O (interstitial) at the CSL interface between WSi$_{2}$(110) (tetragonal) and TaN(0001) (WC prototype, Ta-terminated), interfacial solute density of one atom per 0.71 nm², 4:9 surface cells in coincidence at 0.2°, TaN side strained by 3.1% and 2.3%; DFT-r2SCAN (remark: not checked against measurements; an idealized interface, with no sites tried inside the TaN; the host has moments that may be an artifact; the conductor would break within itself first); energy to move a solute from an interstitial site in bulk WSi$_{2}$ to the TaN fracture surface (negative if bound) -7.27 eV